DFT results

Crystal; Space group; Case; Method; Remark; Result
Zr6MnRu3Al2O2(10-14) surface; #166; -; PBEsol; -; E_surf 2.18 J/m²
In2RuMoSe6; #2; spin-restricted; r2SCAN+rVV10; -; "density 6.13 g/cc; E_coh 4.00 eV/atom; Fermi-level density of states 0.068 per eV per atom"
dimanganese arsenide; #129; -; r²SCAN; the magnetic order is undecided; net spin moment 0.00 μB per atom
Nb6Mn6BeSi3As2; P3; double counting: fixed, bands: r2scan, kelvin: 600; r2SCAN+DMFT at 600 K with a fixed double counting, paramagnetic; -; "E_g (DMFT, paramagnetic) 0.0 eV; largest persistent on-site moment along one axis in the paramagnetic DMFT solution 0.96 μB; maximum instantaneous local moment along a single axis (DMFT) 2.23 μB"